C₄Hf₈N₃ [C2/m, monoclinic], Nb incorporated on the Hf sublattice (Nb_Hf) (next to 4 C and 1 N), 1 of 16 replaced by DFT-PBEsol => DOS within ~0.4 eV of EF 0.243 states/eV per atom
LiZnCl3 [C2/m] by HSE06+D3 => average interlayer distance d 10.04 Å
Rb₂S₄ScY, slab cut parallel to the (11-20) plane, with a thickness of about 8 Å by DFT-r2SCAN => ionization potential 4.60 eV
La3Ni4Si2 [C2/m], (010) surface, 8.0 Å film by DFT (LDA) => work function 3.68 eV
CoIn₈ [P-62m, hexagonal] by DFT-PBEsol (remark: without LO-TO splitting) => highest-frequency Γ mode without LO–TO splitting 184 cm^-1
Co₄FeZr [F-43m, cubic], Al incorporated on the Fe sublattice (Al_Fe), 1 of 4 replaced by PET-OMat-S (machine-learned potential) => substitutional energy -0.97 eV
D03 Mg₃Y, neutral Y monovacancy (V_Y), supercell of 32 atoms by mBEEF => DOS within ~0.4 eV of EF 0.448 states/eV per atom
(100)-oriented BaPd₂Sr₂ surface [Cmc2₁, orthorhombic], film thickness 8.9 Å by DFT (LDA) => work function 1.79 eV
CGe₄Si [I-4m2, tetragonal] by MVS => DOS within ~0.4 eV of EF 0.034 states/eV per atom
Ca5Cu2Cd [I4/mcm], neutral Cu vacancy, 32-atom cell, from the pure elements by DFT-PBEsol => E_f 0.61 eV
Bi₃Na₃S₈Zr [R-3m, rhombohedral] by B1WC => calculated electronic band gap 2.62 eV
Ga3NPSb [Cm], (010) surface, 5.6 Å film by DFT-HSE06 (remark: doubtful: it includes the strain energy of another functional's geometry) => E_surf 0.58 J/m2
(100)-oriented ordered Ba₀.₅Ca₀.₅Te₂ surface [P4/nbm, tetragonal], film thickness 13.8 Å by PET-MAD-S 1.6 (machine-learned potential) => E_surf 0.42 J/m2
Co₂Cu₃Ni₂ [R3m, rhombohedral] by DFT-r2SCAN => formation energy from the elements 0.05 eV per atom
AlMoRu [I4mm, tetragonal] by r2SCAN+SOC => formation energy from the elements -0.41 eV per atom
Li2TiF6 [P-31m], O substituting for F, 2.78% O by DFT-HSE06 => calculated electronic gap between occupied and empty levels 3.597 eV, cell spin magnetic moment 1 μB, max. atomic spin moment ms 0.837 μB
ClF₃K₂Pd [Amm2, orthorhombic], Ag incorporated on the Pd sublattice (Ag_Pd), 1 of 4 replaced by DFT-r2SCAN => substitutional energy 0.72 eV
Ta13Mo3 [Amm2], neutral Ta vacancy (site 5 of 7), 32-atom cell by DFT-r2SCAN (remark: doubtful: the result may have an error that comes from the set-up or the analysis) => avg. 1NN radial relaxation around the defect (+ outward, − inward) -0.036 Å
Ga2AlBAs4 [Cm] by DFT-r2SCAN => formation energy from the elements -0.29 eV per atom
(11-20)-oriented AgPt₂Sc₄Zn surface [R-3m, rhombohedral], film thickness 9.3 Å by HISS => work function 3.79 eV
BiCaClS₂ [C2/m, monoclinic], Ge incorporated on the Bi sublattice (Ge_Bi), 1 of 6 replaced by DFT-r2SCAN => cell spin magnetic moment 0.999 μB, max. atomic spin moment ms 0.269 μB
Ge₃Ti₂Zr₄ [Amm2, orthorhombic] by OFR2 (remark: doubtful: it includes the strain energy of another functional's geometry) => energy of mixing ΔE_mix (reference states: Zr₂Ge and Ti₂Ge, both in space group P-62m) 113.0 meV/atom
(100)-oriented GdGe₂Pt₂ surface [P4/nmm, tetragonal], film thickness 8.5 Å by DFT-PBEsol => calculated electronic band gap 0.00 eV
As₂CaNi₂Y [P-3m1, trigonal], neutral As monovacancy (V_As), 24-atom cell, chemical potentials of the pure elements by PET-OMAD-S (machine-learned potential) => E_f 3.86 eV